## non-crystalline InGaZnO4, Ga atom (bonded to 5 O; 3.53 Å from the defect) at an O vacancy holding one H (charge +1; as H on metal; the missing O was bonded to 2 In, 1 Ga and 1 Zn; nearest metals Ga at 2.0 Å, In at 2.3 Å, Zn at 2.3 Å, In at 2.4 Å and Zn at 3.3 Å)
HSE06 on r2SCAN geometries results
remark: such values missed their lab check; a learned potential made the glass
nuclear quadrupole coupling constant C_Q of ⁷¹Ga: -20.2 MHz